Simulation summary

## Mo (Im-3m, #229), ordered alloy with magnesium at a site fraction x = 1/16 on the molybdenum sublattice, neutral Mo15Mg supercell, space group Pm-3m, uniaxial tension along [100], transverse stresses relaxed
r²SCAN results
transverse strain ε_[010] under an applied tensile strain of 13.6%: -3.7 %
transverse strain ε_[010] under an applied tensile strain of 15%: -4.2 %
transverse strain ε_[010] under an applied tensile strain of 17.5%: -5.2 %

## CaO (Fm-3m, #225), under uniaxial tension along [110], all other stress components relaxed
r²SCAN results
remark: past the first instability in r2SCAN
lateral strain ε_lat normal to the plane containing the load axis and [001] at 32.5% longitudinal tensile strain: 0.6 %
lateral strain ε_lat normal to the plane containing the load axis and [001] at 35% longitudinal tensile strain: 1.2 %
lateral strain ε_lat normal to the plane containing the load axis and [001] at 37.5% longitudinal tensile strain: 1.7 %

## Ge (Fd-3m, #227), ordered alloy with silicon at a site fraction x = 1/16 on the germanium sublattice, Ge15Si (R3m), uncharged cell, stretched in the [111] direction with all other strains free to relax
r²SCAN results
transverse strain ε_[1-10] under an applied tensile strain of 1%: -0.2 %
transverse strain ε_[1-10] under an applied tensile strain of 2.5%: -0.4 %
transverse strain ε_[1-10] under an applied tensile strain of 5%: -0.6 %
transverse strain ε_[1-10] under an applied tensile strain of 7.5%: -0.8 %
transverse strain ε_[1-10] under an applied tensile strain of 10%: -1.0 %
transverse strain ε_[1-10] under an applied tensile strain of 12.5%: -1.1 %

## Ru (Fm-3m), in tension along [211], other stresses relaxed
r²SCAN results
remark: past the first instability in r2SCAN
lateral strain ε_lat normal to the plane containing the load axis and [01-1] at 20% longitudinal tensile strain: -3.9 %
lateral strain ε_lat normal to the plane containing the load axis and [01-1] at 21.2% longitudinal tensile strain: -4.4 %
lateral strain ε_lat normal to the plane containing the load axis and [01-1] at 22.5% longitudinal tensile strain: -5.1 %